| Crystal | Symmetry | Theory | Result |
|---|---|---|---|
| Tl5PaS6 | C2/m | r²SCAN+rVV10 | unscreened plasma energy of free electrons 1.85 eV; least unscreened plasma energy over polarisations 1.32 eV; lowest plasmon 0.74 eV; width of clear window above plasmon 0.00 eV; sunlight absorbed by an opaque piece 69 %; daylight through a 10 nm film 56 % |
| PbLaPaO2 | I4mm | r²SCAN | unscreened plasma energy of free electrons 2.97 eV; least unscreened plasma energy over polarisations 1.17 eV; lowest plasmon 14.52 eV; sunlight absorbed by an opaque piece 57 %; daylight through a 10 nm film 36 %; width of hyperbolic range 0.15 eV |